Simulation summary

* Ca2MgPt2Ga3 (Cm): DFT-r2SCAN width of the hyperbolic frequency range 0.00 eV, avg. Im ε_inter for λ from 800 to 2500 nm 36